Calculated properties

C1 Mo2 Zn2 (P6_3/mmc, No. 194) was studied in BEEF-vdW, where its E_form equals 0.0 eV atom⁻¹.